First-principles data

Calculations on cubic ordered Ba0.75Ca0.25O in Pm-3m with LDA yield a formation energy of -2.78 eV per atom.

Calculations on tetragonal MoNb5Si2 in P-4m2 with r²SCAN yield a formation energy of -0.42 eV per atom.

Calculations on monoclinic ordered In0.125Ga0.375Al0.5As in C2 with PET-OMAD-S (machine-learned potential) yield a formation energy of -0.34 eV per atom.

Calculations on CoSbP in P21/c with r²SCAN yield a formation energy of -0.33 eV per atom.

Calculations on hexagonal AlIrLa in P-62m with TM (remark: doubtful: it includes the strain energy of another functional's geometry) yield a formation energy of -0.70 eV per atom.

Calculations on tetragonal GaPt2Fe in I4/mmm with r²SCAN yield a formation energy of -0.47 eV per atom.

Calculations on monoclinic ordered BaNiSi0.25Ge1.75 in Cm with PET-OMat-S (machine-learned potential) yield a formation energy of -0.42 eV per atom.

With LDA, we obtain for orthorhombic ordered Cd0.75Hg0.25Se in Pmn21 (remark: doubtful: it includes the strain energy of another functional's geometry) a formation energy of -0.42 eV per atom.

Calculations on MoPt4 in I4/mmm with r2SCAN+SOC yield a formation energy of -0.20 eV per atom.

Calculations on cubic barium fluorosilicate in Fm-3m with r2SCAN+D4 yield a formation energy of -3.77 eV per atom. In the lab, BaSiF6 (R-3m) shows a formation enthalpy of -2894 kJ/mol (298 K).

With r²SCAN, we obtain for hexagonal NiHf2AsP in P63/mmc a formation energy of -1.15 eV per atom.

With r²SCAN, we obtain for rhombohedral In4CuPt2 in R-3m a formation energy of -0.41 eV per atom.

With LDA, we obtain for BaSr2CaSb2O in I4mm a formation energy of -1.72 eV per atom.

With MS-B86bl, we obtain for cubic Ag3CdCa4 in Im-3m (remark: doubtful: it includes the strain energy of another functional's geometry) a formation energy of -0.28 eV per atom.

Calculations on rhombohedral Fe2Sb3 in R-3c with HSE (remark: doubtful: it includes the strain energy of another functional's geometry) yield a formation energy of 0.33 eV per atom.

With SevenNet-l3i5 (machine-learned potential), we obtain for monoclinic ordered CdSiSb1.5As0.5 in C2 a formation energy of 0.03 eV per atom.

Calculations on orthorhombic WUC2 in Pnma with r2SCAN+rVV10+SOC (remark: doubtful: it includes the strain energy of another functional's geometry) yield a formation energy of -0.46 eV per atom.

Calculations on wolframite-type gallium tantalate with HSE (remark: doubtful: it includes the strain energy of another functional's geometry) yield a formation energy of -2.56 eV per atom.

With LDA, we obtain for monoclinic HfCs2Cl4Br2 in C2/m (remark: doubtful: it includes the strain energy of another functional's geometry) a formation energy of -2.11 eV per atom.

Calculations on LuAlF6 in Fm-3m with r2SCAN+D4 (remark: doubtful: it includes the strain energy of another functional's geometry) yield a formation energy of -4.14 eV per atom.

Calculations on monoclinic ordered MgHfPt2Sb0.5As1.5 in C2 with optB88-vdW (remark: doubtful: it includes the strain energy of another functional's geometry) yield a formation energy of -0.75 eV per atom.

Calculations on hexagonal PtBa in P63/mmc with rSCAN yield a formation energy of -0.82 eV per atom.

With LDA, we obtain for tetragonal SnAu2 in I4/mmm (remark: doubtful: it includes the strain energy of another functional's geometry) a formation energy of -0.09 eV per atom.

Calculations on TaWCr2 in P4/mmm with MS-PBEl yield a formation energy of 0.02 eV per atom.